Compound, Symmetry, Case, Method, Result
Zr10N8H, P-1, -, r²SCAN, calculated density 7.05 g cm⁻³; energy above the lowest-energy combination of other phases 26 meV per atom; atomization energy per atom 6.83 eV/atom; total DOS at the Fermi energy 0.37 per eV per atom
Pt8Ga, I4/mmm, -, r²SCAN, calculated density 19.90 g cm⁻³; energy above the lowest-energy combination of other phases 8 meV per atom; atomization energy per atom 5.55 eV/atom; total DOS at the Fermi energy 1.00 per eV per atom
La5Pb2As, Pbam, no spin, r2SCAN+rVV10, calculated density 7.39 g cm⁻³; atomization energy per atom 4.74 eV/atom; total DOS at the Fermi energy 0.961 per eV per atom
Y8CoNi8Bi7, F-43m, -, r²SCAN, calculated density 8.47 g cm⁻³; energy above the lowest-energy combination of other phases 133 meV per atom; atomization energy per atom 4.39 eV/atom; total DOS at the Fermi energy 0.00 per eV per atom
Ge23SiO48, C2, -, r2SCANh, calculated density 4.21 g cm⁻³; energy above the lowest-energy combination of other phases 56 meV per atom
Y5Pt2O12, C2/m, -, r²SCAN, calculated density 6.77 g cm⁻³; energy above the lowest-energy combination of other phases 33 meV per atom; atomization energy per atom 6.27 eV/atom; total DOS at the Fermi energy 0.29 per eV per atom
Ta4Fe2N, Fd-3m, -, r²SCAN, calculated density 14.36 g cm⁻³; energy above the lowest-energy combination of other phases -30 meV per atom; atomization energy per atom 7.09 eV/atom; total DOS at the Fermi energy 0.42 per eV per atom
ScTa2S6, P-31m, -, r2SCAN+rVV10, calculated density 5.39 g cm⁻³; energy above the lowest-energy combination of other phases 27 meV per atom; atomization energy per atom 5.78 eV/atom; total DOS at the Fermi energy 0.44 per eV per atom